Computed values

DFT (PBEsol) predicts that the (100) facet of B<sub>2</sub>Te<sub>5</sub> (#87) (slab thickness = 8.0 Å) has an EA of 4.11 eV.
DFT (PBE) gives Sn4GeC3 (P-43m) a unit-cell edge length a of 5.375 Å, a ρ of 6.239 g/cc, a nearest-neighbor distance averaged over all atoms of 2.303 Å and an average distance from Sn to its 4 nearest neighbors of 2.332 Å.
HSE06+D3(BJ) predicts that the (11-20) facet of zinc germanium dinitride (#160) (slab thickness = 9.7 Å) has a theoretical lowest direct bandgap of 1.219 eV. In the lab, bulk ZnGeN2 (Pna21) shows a band gap of 3.2 eV.
DFT (PBEsol) predicts that F on the O site (4-fold site) in SrNbO<sub>3</sub> (#12) (site fraction 1/18) (remark: doubtful: it includes the strain energy of another functional's geometry) has a substitution energy E<sub>sub</sub> of 1.01 eV.
MS2 predicts that a neutral Co-on-Ni antisite in nickel cobalt sulphide (#141) (simulation box of 28 atoms) has an electronic density of states near the Fermi level (within about 0.4 eV) of 0.559 states/eV per atom.
MACE-MPA-0 (machine-learned potential) predicts that Br on the S site in Sn<sub>2</sub>SSe (#31) (site fraction 1/8) (remark: doubtful: it includes the strain energy of another functional's geometry) has a substitution energy E<sub>sub</sub> of -0.32 eV.
DFT (PBEsol) gives Mn<sub>12</sub>Si<sub>3</sub>Ge (#221) (remark: doubtful) an atomic volume of 10.9 Å3/atom.
PET-MAD-S 1.6 (machine-learned potential) predicts that the (11-20) facet of PtCoO<sub>2</sub> (#166) (slab thickness = 5.6 Å) has a surface energy per unit area of 2.15 J m-2.
DFT (PBE) predicts that Re<sub>3</sub>WS<sub>6</sub>Se<sub>2</sub> (#156) (remark: doubtful: it includes the strain energy of another functional's geometry) has an enthalpy of formation of -0.33 eV atom⁻¹.
PW91 predicts that the (111) surface of Ni (Fm-3m) (6.0 Å film) has an electron work function of 5.08 eV. In the lab, it shows a work function of 5.3 eV ((111) face).
PBE+D3(BJ) gives a neutral Se-on-Sn antisite in SnPtS<sub>2</sub>Se<sub>2</sub> (#156) (24-atom cell, chemical potentials of the pure elements) an energy of formation of 2.11 eV.
RPBE predicts that the (11-20) facet of 6R-calcium disilicide (#166) (slab thickness = 3.9 Å) has an electron work function of 3.21 eV.
DFT (PBE) gives PdNi5 (C2/m) a magnetic moment per atom of 0.59 Bohr magnetons per atom.
PET-OMat-S (machine-learned potential) predicts that the (001) facet of Nb<sub>2</sub>MoSi<sub>6</sub> (#21) (slab thickness = 19.6 Å) has a surface energy per unit area of 1.82 J m-2.
PET-MAD-S 1.6 (machine-learned potential) gives a sheet of Hf4Zr2Se11S an enthalpy of formation of -1.56 eV atom⁻¹.
HSE06@PBE gives the (100) facet of BSbO<sub>4</sub> (#82) (slab thickness = 7.2 Å) an IP of 7.86 eV.
DFT (PBE) predicts that the (010) facet of Pt<sub>3</sub>S<sub>2</sub>Se<sub>4</sub> (#8) (slab thickness = 3.7 Å) has an EA of 4.41 eV.
SCAN predicts that the (001) facet of NaCl-type potassium iodide (slab thickness = 7.0 Å) has an IP of 6.04 eV. As measured, KI (Fm-3m) has an ionisation energy of 7.3 eV (photoemission threshold).
DFT (PBEsol) predicts that a neutral C vacancy (next to 1 Si) in GeSi2C2Sn (P3m1) (24-atom cell, from the pure elements) has an energy of formation of 0.67 eV.
LAK gives the (110) surface of AlSb (F-43m) (13.2 Å film) (remark: doubtful: it includes the strain energy of another functional's geometry) a surface energy per unit area of 0.68 J m-2.
DFT (PBE) predicts that the (110) facet of TiTaRuCo (#99) (slab thickness = 6.5 Å) has an electron work function of 4.45 eV.
r2SCAN+D4 gives a sheet of Sb<sub>2</sub>SeTe<sub>2</sub> (#160) (2 monolayers) (remark: doubtful) an IP of 4.87 eV.
r2SCAN+D3(BJ) gives a sheet of 2H-WSSe (P63mc) (3 layers) a cleavage energy of 0.54 J m-2.
TPSS predicts that Zr on the Hf site in HfTi<sub>2</sub>C<sub>3</sub> (#164) (site fraction 1/4) has an electronic density of states near the Fermi level (within about 0.4 eV) of 0.156 states/eV per atom.